Computed values

Zr<sub>3</sub>Au<sub>4</sub>Sn<sub>4</sub> (#121) was studied in HSE06, where its computed VBM–CBM gap equals 0.59 eV.
Within an optimally tuned hybrid with spin-orbit coupling, La3NbO7 (Pnma) is found to have a computed VBM–CBM gap of 5.22 eV. Experimentally, La3NbO7 (phase not stated) has a band gap of 3.9 eV (powder).
Within r2SCAN+U, Mn<sub>5</sub>O<sub>8</sub> (#166) is found to have a computed VBM–CBM gap of 0.69 eV.
SrCe2O4 (I-42d) was studied in HSE06, where its computed VBM–CBM gap equals 3.52 eV.
Within r2SCAN, TaAsO<sub>5</sub> (#5) is found to have a computed VBM–CBM gap of 4.03 eV.
Within HSE06, CdGa<sub>2</sub>SiP<sub>4</sub> (#31) is found to have a computed VBM–CBM gap of 2.17 eV.
Within HSE06, K<sub>4</sub>H(OH)<sub>3</sub> (#160) is found to have a computed VBM–CBM gap of 5.33 eV.
NaSr4GdAg6(AsO4)6 (P1) was studied in HSE06, where its computed VBM–CBM gap equals 3.24 eV.
Rb<sub>2</sub>Sc<sub>2</sub>Te<sub>3</sub>S (#160) was studied in r2SCAN+rVV10, where its computed VBM–CBM gap equals 0.83 eV.
KAcSiO<sub>4</sub> (#62) was studied in HSE06, where its computed VBM–CBM gap equals 6.39 eV.
Within HSE06, SrPb<sub>2</sub>NdGaTi<sub>3</sub>O<sub>12</sub> (#4) (remark: 4f levels left out) is found to have a computed VBM–CBM gap of 3.50 eV.
Within r2SCAN, A15 Mo3Si (Pm-3n) is found to have a computed VBM–CBM gap of 0.00 eV. Experiment gives it a band gap of 0 eV (a metal, no gap).
HgAl<sub>7</sub>Cr<sub>7</sub>TaSb<sub>8</sub>O<sub>48</sub> (#5) was studied in r2SCAN+U, where its computed VBM–CBM gap equals 0.36 eV.